crystal & space group & case & functional & computed widest gap near the Fermi level [eV] & computed gap between filled and empty levels [eV] \\
\hline
Sn3GeSi2N8 & Pm & neutral N vacancy (site 2 of 8), 28-atom cell & DFT-PBEsol & 0.738 & 0.000 \\